[EAM (force field)] MoFe4 (I4/m), (110) surface, 18.0 Å film: E_surf = 1.76 J m-2
[SevenNet-l3i5 (machine-learned potential)] ecandrewsite (zinc metatitanate), (10-11) face, film 4.2 angstroms in thickness: E_surf = 0.58 J m-2
[AM05] (010)-oriented F3N2OSr6 surface (C2/m), film 5.6 angstroms in thickness: E_surf = 1.11 J m-2
[r2SCAN meta-GGA] BaCoF6 (R-3m), (11-20) surface, 3.6 Å film: E_surf = 0.32 J m-2
[r2SCAN meta-GGA] (010)-oriented HfPtSi2 surface (Pmn21), film 5.7 angstroms in thickness: E_surf = 1.48 J m-2
[MACE-MPA-0 (machine-learned potential)] ScZr2In3 (Cmmm), (100) surface, 6.6 Å film: E_surf = 1.15 J m-2
[HSEsol+SOC] (100)-oriented CsO4OsRb surface (I-4), film 13.2 angstroms in thickness (remark: doubtful: it includes the strain energy of another functional's geometry): E_surf = 0.16 J m-2
[HSE06 hybrid DFT] (100)-oriented BaGa2IrPt surface (P4/nmm), film 6.6 angstroms in thickness (remark: doubtful: it includes the strain energy of another functional's geometry): E_surf = 1.01 J m-2
[EAM (force field)] FePd2Cu (I4/mmm), (100) surface, 5.8 Å film: E_surf = 1.66 J m-2
[DFT (PBEsol)] (010)-oriented NiPd3Zn2 surface (Cmmm), film 12.7 angstroms in thickness: E_surf = 1.67 J m-2
[PET-OMat-S (machine-learned potential)] (100)-oriented Ag2GeMgSe4 surface (I-4), film 14.8 angstroms in thickness: E_surf = 0.37 J m-2
[SevenNet-l3i5 (machine-learned potential)] (11-20)-oriented Cd2MgSe4Zn surface (P3m1), film 4.2 angstroms in thickness: E_surf = 0.24 J m-2
[DFT-LDA] Rb2Au2SeTe (Amm2), (010) surface, 14.0 Å film (remark: doubtful: it includes the strain energy of another functional's geometry): E_surf = 0.19 J m-2
[HSE06 hybrid DFT] (001)-oriented FrTe2V surface (C2/c), film 11.3 angstroms in thickness (remark: doubtful: it includes the strain energy of another functional's geometry): E_surf = 0.32 J m-2
[DFT (PBEsol)] (101)-oriented La2O2Sn3Y4 surface (I4/mmm), film 13.7 angstroms in thickness: E_surf = 1.04 J m-2
[PET-OMat-S (machine-learned potential)] (110)-oriented Co2Mo2W surface (I4mm), film 8.8 angstroms in thickness: E_surf = 2.52 J m-2
[r2SCAN meta-GGA] (101)-oriented AuCu8 surface (I4/mmm), film 9.9 angstroms in thickness: E_surf = 1.67 J m-2
[BEEF-vdW] (110)-oriented FeNi3P2 surface (C2/c), film 13.5 angstroms in thickness (remark: doubtful: it includes the strain energy of another functional's geometry): E_surf = 1.45 J m-2
[WC] (110)-oriented PtV surface (P4/mmm), film 5.7 angstroms in thickness (remark: doubtful: it includes the strain energy of another functional's geometry): E_surf = 2.93 J m-2
[HSE06 hybrid DFT] (110)-oriented AgAuZr2 surface (P4mm), film 9.8 angstroms in thickness (remark: doubtful: it includes the strain energy of another functional's geometry): E_surf = 1.60 J m-2
[r2SCAN meta-GGA] (11-20)-oriented AgAlCo2 surface (P3m1), film 6.7 angstroms in thickness: E_surf = 1.37 J m-2
[r²SCAN+D3(BJ)-ATM] Ca4Zn3In (I4/mmm), (100) surface, 13.0 Å film: E_surf = 0.87 J m-2
[DFT (PBEsol)] Hf2Zr2NbN5 (Imm2), (010) surface, 9.0 Å film: E_surf = 1.60 J m-2
[PET-MAD-S 1.6 (machine-learned potential)] (11-20)-oriented C4TiVZr2 surface (R3m), film 6.3 angstroms in thickness: E_surf = 3.21 J m-2
[PET-OMat-S (machine-learned potential)] CsCaBr3 (cesium calcium bromide) (Cmcm), (110) face, film 12.4 angstroms in thickness: E_surf = 0.18 J m-2
[r2SCAN meta-GGA] PdAuSb2 (P-3m1), (10-10) surface, 3.7 Å film: E_surf = 0.40 J m-2
[HSE06 hybrid DFT] (10-10)-oriented Cd3SSeTe surface (P63mc), film 7.5 angstroms in thickness: E_surf = 0.22 J m-2
[HSE06 hybrid DFT] V3Ag2 (I4/mmm), (110) surface, 6.4 Å film (remark: doubtful: it includes the strain energy of another functional's geometry): E_surf = 1.74 J m-2
[r2SCAN meta-GGA] (110)-oriented AlRh2Sc3 surface (P4/mmm), film 6.8 angstroms in thickness: E_surf = 1.61 J m-2
[PET-OMat-S (machine-learned potential)] (001)-oriented LaPt2Zn4 surface (P42/mnm), film 10.5 angstroms in thickness: E_surf = 1.04 J m-2
[HSEsol] (11-20)-oriented Ba3Sr surface (P-6m2), film 4.3 angstroms in thickness (remark: doubtful: it includes the strain energy of another functional's geometry): E_surf = 0.37 J m-2
[r2SCAN meta-GGA] SrTeO4 (strontium tellurate) (C2/c), (001) face, film 8.2 angstroms in thickness (remark: doubtful: it includes the strain energy of another functional's geometry): E_surf = 0.95 J m-2